crystal; case; method; remark; result
initially bare bixbyite Y2O3(111), after replacing 3.1 O per nm² by 2 Cl each; reaction O(surface) + 2 HCl(g) → 2 Cl(surface) + H2O(g), 1.94 nm² cell; RPBE//r2SCAN+rVV10; "not checked against measurements; a rebuilt layer, which a real surface needn't reach"; "mean reaction energy (from zero up to this coverage) -2.25 eV; mean reaction energy (from 1.5 per nm² up to this coverage) -1.61 eV"
(010)-oriented NiSi (Pnma axes, b shortest) with 10.6 chlorine atoms per square nanometer adsorbed on its previously bare surface; reaction 1/2 Cl2(g) → Cl(surface), 1.13 nm² cell; r2SCAN+rVV10; "not checked against measurements; a rebuilt layer, which a real surface needn't reach; the starting surface has a lower form"; "mean reaction energy (from zero up to this coverage) -2.07 eV; mean reaction energy (from 7.1 per nm² up to this coverage) -1.73 eV"
restructured clean β-Ga2O3(010) after a surface uptake of 2.9 HCl nm⁻²; reaction HCl(g) → HCl(surface, split or whole), 1.37 nm² cell; RPBE//r2SCAN+rVV10; not checked against measurements; "mean reaction energy (from zero up to this coverage) -1.78 eV; mean reaction energy (from 0.7 per nm² up to this coverage) -1.93 eV"
rearranged form of amorphous SiO2 with OH, after adsorbing 1.4 HCl per nm²; reaction HCl(g) → HCl(surface, split or whole), 1.45 nm² cell; (RPA+rSE)@PBEsol//r2SCAN+rVV10; "not checked against measurements; a rebuilt layer, which a real surface needn't reach; one patch of a glass that a learned potential made"; mean reaction energy (from zero up to this coverage) -0.58 eV
initially clean Cu(111) after adsorption of 1.5 N atoms per nm²; reaction NH3(g) → N(surface) + 3/2 H2(g), 0.66 nm² cell; RPBE//r2SCAN+rVV10; r2SCAN+rVV10 missed its lab check; mean reaction energy (from zero up to this coverage) 2.68 eV
Cl-terminated Si(111) (one Cl per top Si atom) with 5.2 Cl per nm² additionally adsorbed; reaction 1/2 Cl2(g) → Cl(surface), 1.15 nm² cell; r2SCAN+rVV10; "this method missed its lab check on metals; a rebuilt layer, which a real surface needn't reach"; "mean reaction energy (from zero up to this coverage) -1.15 eV; mean reaction energy (from 3.5 per nm² up to this coverage) -1.81 eV"
surface obtained from bare a-Al2O3 by exchanging 5.4 O per nm² for 2 Cl apiece; reaction O(surface) + 2 HCl(g) → 2 Cl(surface) + H2O(g), 1.11 nm² cell; HSE06//r2SCAN+rVV10; "not checked against measurements; a rebuilt layer, which a real surface needn't reach; one patch of a glass that a learned potential made"; "mean reaction energy (from zero up to this coverage) -0.59 eV; mean reaction energy (from 2.7 per nm² up to this coverage) 0.16 eV"
initially clean Ni(111) after adsorption of 19.2 S atoms per nm²; reaction H2S(g) → S(surface) + H2(g), 0.62 nm² cell; r2SCAN+rVV10; "this method missed its lab check; a rebuilt layer, which a real surface needn't reach; its electronic state is in doubt"; mean reaction energy (from zero up to this coverage) -1.08 eV
AlN(10-10), with one OH on each top Al and one H on each top N, after adsorbing 1.1 HCl per nm²; reaction HCl(g) → HCl(surface, split or whole), 0.93 nm² cell; rev-vdW-DF2//r2SCAN+rVV10; "not checked against measurements; the starting surface has a lower form"; mean reaction energy (from zero up to this coverage) -0.70 eV
hydroxylated rutile SnO2(110), with 4.7 terminal OH and 4.7 bridging OH per nm², after replacing 7.0 OH per nm² by Cl; reaction OH(surface) + HCl(g) → Cl(surface) + H2O(g), 1.29 nm² cell; rev-vdW-DF2//r2SCAN+rVV10; "not checked against measurements; sensitive to the slab's thickness"; "mean reaction energy (from zero up to this coverage) -0.11 eV; mean reaction energy (from 4.7 per nm² up to this coverage) 0.18 eV"
initially bare MgO(100), after replacing 11.4 O per nm² by 2 F each; reaction O(surface) + F2(g) → 2 F(surface) + 1/2 O2(g), 1.41 nm² cell; r2SCAN+rVV10; "not checked against measurements; a rebuilt layer, which a real surface needn't reach; the slab may be too thin"; mean reaction energy (from zero up to this coverage) -5.37 eV
initially clean Al(111) after adsorption of 7.3 Cl atoms per nm²; reaction HCl(g) → Cl(surface) + 1/2 H2(g), 0.83 nm² cell; r2SCAN+rVV10; "this method missed its lab check; a rebuilt layer, which a real surface needn't reach"; mean reaction energy (from zero up to this coverage) -1.39 eV
GaN(0001), with OH on three in four of the top Ga atoms and H2O on the rest, after replacing 1.0 OH per nm² by Br; reaction OH(surface) + HBr(g) → Br(surface) + H2O(g), 1.05 nm² cell; rev-vdW-DF2//r2SCAN+rVV10; "not checked against measurements; the polar slab has an unscreened field; the starting surface has a lower form"; mean reaction energy (from zero up to this coverage) -0.70 eV
rearranged, initially bare β-Si3N4(0001) with 2.7 N/nm² each replaced by 3 Cl; reaction N(surface) + 3 HCl(g) → 3 Cl(surface) + NH3(g), 1.50 nm² cell; RPBE//r2SCAN+rVV10; "not checked against measurements; a rebuilt layer, which a real surface needn't reach; its edge-sharing tetrahedra may be unusually reactive"; "mean reaction energy (from zero up to this coverage) -4.07 eV; mean reaction energy (from 2.0 per nm² up to this coverage) 2.25 eV"
surface obtained from bare a-InGaZnO4 by exchanging 1.7 O per nm² for 2 Cl apiece; reaction O(surface) + 2 HCl(g) → 2 Cl(surface) + H2O(g), 1.16 nm² cell; HSE06//r2SCAN+rVV10; "not checked against measurements; one patch of a glass that a learned potential made"; "mean reaction energy (from zero up to this coverage) -2.65 eV; mean reaction energy (from 0.9 per nm² up to this coverage) -2.49 eV"
initially clean TiN(100) after O-for-N substitution at 11.2 nm⁻²; reaction N(surface) + 1/2 O2(g) → O(surface) + 1/2 N2(g), 0.71 nm² cell; rev-vdW-DF2//r2SCAN+rVV10; "not checked against measurements; the slab may be too thin"; mean reaction energy (from zero up to this coverage) -1.74 eV
initially bare m-HfO2(-111) at an oxygen replacement density of 0.8 nm⁻², with 2 Br taking the place of each O; reaction O(surface) + 2 HBr(g) → 2 Br(surface) + H2O(g), 1.31 nm² cell; RPA@PBEsol//r2SCAN+rVV10; not checked against measurements; mean reaction energy (from zero up to this coverage) -2.29 eV
initially clean Ru(0001) after adsorption of 1.3 Cl atoms per nm²; reaction HCl(g) → Cl(surface) + 1/2 H2(g), 0.76 nm² cell; r2SCAN+rVV10; this method missed its lab check; mean reaction energy (from zero up to this coverage) -1.86 eV
Si0.5Ge0.5(100)-(2×1), with one H on each dimer atom, after replacing 0.8 H per nm² by I; reaction H(surface) + HI(g) → I(surface) + H2(g), 1.23 nm² cell; HSE06//r2SCAN+rVV10; "r2SCAN+rVV10 missed its lab check on metals; one random arrangement of the alloy"; mean reaction energy (from zero up to this coverage) -0.79 eV
initially clean W(110) after adsorption of 7.1 F atoms per nm²; reaction 1/2 F2(g) → F(surface), 0.85 nm² cell; RPBE//r2SCAN+rVV10; r2SCAN+rVV10 missed its lab check; "mean reaction energy (from zero up to this coverage) -3.55 eV; mean reaction energy (from 4.7 per nm² up to this coverage) -3.65 eV"
initially clean NiAl(110) after adsorption of 8.7 Br atoms per nm²; reaction 1/2 Br2(g) → Br(surface), 0.92 nm² cell; r2SCAN+rVV10; this method missed its lab check; "mean reaction energy (from zero up to this coverage) -1.90 eV; mean reaction energy (from 4.3 per nm² up to this coverage) -1.84 eV"
initially clean Ir(111) after adsorption of 3.9 I atoms per nm²; reaction I(g) → I(surface), 0.76 nm² cell; r2SCAN+rVV10; this method missed its lab check; mean reaction energy (from zero up to this coverage) -3.22 eV
initially clean RuAl(110) after adsorption of 12.0 H atoms per nm²; reaction 1/2 H2(g) → H(surface), 1.00 nm² cell; RPBE//r2SCAN+rVV10; "r2SCAN+rVV10 missed its lab check; r2SCAN+rVV10's magnetism here may be an artefact"; "mean reaction energy (from zero up to this coverage) -0.46 eV; mean reaction energy (from 8.0 per nm² up to this coverage) -0.21 eV"
Br-substituted bixbyite In2O3(111) (initially bare, 6.8 O nm⁻² replaced, 2 Br for each); reaction O(surface) + 2 HBr(g) → 2 Br(surface) + H2O(g), 1.78 nm² cell; RPBE//r2SCAN+rVV10; "not checked against measurements; a rebuilt layer, which a real surface needn't reach"; "mean reaction energy (from zero up to this coverage) -1.28 eV; mean reaction energy (from 5.1 per nm² up to this coverage) -0.73 eV"
hydroxylated wurtzite ZnO(0001) with 5.6 bridging OH per nm², in which 0.9 OH per nm² have been swapped for F; reaction OH(surface) + 1/2 F2(g) → F(surface) + 1/2 O2(g) + 1/2 H2(g), 1.08 nm² cell; r2SCAN+rVV10; "not checked against measurements; the polar slab has an unscreened field"; mean reaction energy (from zero up to this coverage) -0.78 eV
rearranged hexagonal La2O3(0001) surface, hydroxylated with OH groups, with 0.8 F/nm² substituted one-for-one for OH; reaction OH(surface) + HF(g) → F(surface) + H2O(g), 1.20 nm² cell; rev-vdW-DF2//r2SCAN+rVV10; not checked against measurements; mean reaction energy (from zero up to this coverage) -0.89 eV
monolayer MoS2 with F_S substitutions at a density of 1.4 nm⁻²; reaction S(surface) + HF(g) + 1/2 H2(g) → F(surface) + H2S(g), 1.40 nm² cell; HSE06//r2SCAN+rVV10; not checked against measurements; mean reaction energy (from zero up to this coverage) 2.21 eV
clean p(2×2)-reconstructed Ge(100) surface with asymmetric (buckled) dimers after uptake of 3.1 F atoms/nm²; reaction F(g) → F(surface), 1.28 nm² cell; RPBE//r2SCAN+rVV10; r2SCAN+rVV10 missed its lab check on metals; mean reaction energy (from zero up to this coverage) -4.32 eV
initially clean Ag(111) after adsorption of 10.4 I atoms per nm²; reaction I(g) → I(surface), 0.86 nm² cell; r2SCAN+rVV10; "this method missed its lab check; a rebuilt layer, which a real surface needn't reach"; mean reaction energy (from zero up to this coverage) -2.26 eV